{"compound": "HfGe2", "system": "(001) film, about 9 Å thick, with Nb for the outermost Hf", "method": "GGA-PBE", "electron work function [eV]": 4.23}
{"compound": "ordered GaSb0.75As0.25", "space_group": "P-43m", "method": "GGA-PBEsol", "DOS near E_F (about ±0.4 eV) [states/eV per atom]": 0.040, "isotropic shear modulus μ (Hill approximation) [GPa]": 32.77, "Hill Young's modulus E_H [GPa]": 82.03, "enthalpy of mixing ΔH_mix from the F-43m end members GaAs and GaSb [meV/atom]": 21.44, "VRH Poisson's ratio": 0.252, "theoretical Vickers hardness (H_v, empirical model) [GPa]": 4.949}
{"compound": "SiO2", "space_group": "I41/amd", "system": "(100) surface, 3.5 Å film", "method": "GGA-PBE", "ionisation energy [eV]": 8.07, "experimental value": "SiO2 (amorphous): ionisation energy = 9.4 eV"}
{"compound": "ordered Mg0.5Zn0.5Se(11-20)", "space_group": "R3m", "system": "12.2 Å thin film", "method": "WC", "ionisation energy [eV]": 5.95}
{"compound": "Ru2ZnSi (ruthenium zinc silicide)", "space_group": "P4/mmm", "method": "GGA-PBEsol", "V/N [Å³ per atom]": 12.8}
{"compound": "SnBiSbTe4", "space_group": "R-3m", "system": "sheet, 2 layers", "method": "LAK", "conduction band minimum below the vacuum level [eV]": 4.03}
{"compound": "WSSe", "space_group": "R3m", "system": "two-dimensional (2D) nanosheet, number of layers: 1", "method": "PBE+D3(BJ)", "remark": "doubtful", "average electron effective mass [m_0]": 0.69}
{"compound": "LiSrN (lithium strontium nitride)", "space_group": "P42/mmc", "method": "r²SCANh", "calculated widest gap in the density of states around E_F [eV]": 1.177, "calculated E_gap (HOMO-LUMO) [eV]": 1.177}
{"compound": "FeCoNi intermetallic", "system": "(001)-oriented film, ≈12-Å-thick layer with the outermost Fe substituted by Ru, indices in the ordered crystal's lattice basis", "method": "GGA-PBE", "total magnetic moment per atom [μB per atom]": 1.43}
{"compound": "TaSSe", "space_group": "P63mc", "system": "sheet, 1 layer", "method": "vdW-DF-C09", "remark": "doubtful", "electron work function [eV]": 5.72}
{"compound": "TaNbO5 (tantalum niobium oxide)", "space_group": "Pmn21", "system": "(100) surface plane, 9.6 Å thin film", "method": "HSE06@PBE", "calculated bandgap [eV]": 4.07}
{"compound": "ditantalum pentoxide(010)", "space_group": "Cmmm", "system": "19.5 Å thin film", "method": "GGA-PBEsol", "calculated bandgap [eV]": 0.94, "experimental value": "bulk Ta2O5 (phase not stated): band gap = 4.0 eV"}
{"compound": "InAl2BP4", "space_group": "P3m1", "method": "SCAN", "calculated widest gap in the density of states around E_F [eV]": 0.274, "calculated E_gap (HOMO-LUMO) [eV]": 0.274}
{"compound": "NiCu2Al4 intermetallic", "space_group": "R3m", "system": "(11-20) surface plane, 6.9 Å thin film", "method": "GGA-PBE", "electron work function [eV]": 4.18}
{"compound": "hR3-calcium disilicide(10-11)", "system": "16.1 Å thin film", "method": "revPBE", "surface formation energy [J/m²]": 0.88}
{"compound": "SnPtS2Se2", "space_group": "Pm", "method": "r²SCAN+rVV10", "V/N [Å³ per atom]": 22.3}